Calculated properties

crystal & case & theory & length of the new H-Si bond in the product [Å] \\
\hline
Cl-covered Si(111) & reaction GeH4(g) + Cl* → H* + GeH3Cl(g) (exchange with a surface group; the two bonds swap partners) at a surface Si atom, lateral cell area of 1.15 nm² & r²SCAN+rVV10 & 1.49 \\